According to HSE06+D3, Sr6Te2SeI6 [C2/m] has a mean distance from Te to its 6 nearest neighbours of 3.329 Å and a mean distance from Se to its 6 nearest neighbours of 3.222 Å. At the HSE level, Ba4Pd2TeS [Imma] shows a mean distance from Te to its 6 nearest neighbours of 3.342 Å. According to HSE, Sr2Pb4TeSe5 [C2/m] has a mean distance from Te to its 6 nearest neighbours of 3.212 Å and a mean distance from Se to its 6 nearest neighbours of 3.124 Å. According to HSE, Sr3SeTeS [C2/m] has a mean distance from Te to its 6 nearest neighbours of 3.238 Å and a mean distance from S to its 6 nearest neighbours of 3.131 Å.